Calculated properties

According to PBEsol, rhombohedral Zn4S2SeTe in #160 has a ρ of 6.120 g/cm3, an average nearest-neighbor distance of 2.564 angstrom, an a-axis lattice constant of 3.669 angstrom, a lattice constant c of 37.17 angstrom and a mean bond length between the Zn site and its 6 nearest neighbours of 2.630 angstrom.

According to r²SCAN, tetragonal SnGa2ZnAs4 in #121 has a ρ of 5.391 g/cm3, an average nearest-neighbor distance of 2.474 angstrom, an a-axis lattice constant of 5.761 angstrom, a lattice constant c of 11.57 angstrom and a mean bond length between the Zn site and its 4 nearest neighbours of 2.448 angstrom.

At the PBEsol level, trigonal SnAl2Pt9 in #164 shows a ρ of 17.73 g/cm3, an average nearest-neighbor distance of 2.738 angstrom, an a-axis lattice constant of 5.546 angstrom, a lattice constant c of 6.783 angstrom and a mean bond length between the Sn site and its 12 nearest neighbours of 2.794 angstrom.

At the r²SCAN level, cubic IrTaGe in #216 (+2% equibiaxial strain in (110)) shows a ρ of 13.53 g/cm3, an average nearest-neighbor distance of 2.592 angstrom, a shortest bond length from Ge to its first coordination sphere of 2.594 angstrom, a longest Ge–neighbour distance in the first coordination sphere of 2.627 angstrom and an out-of-plane strain ε⊥ for the (110) orientation of -1.806 %.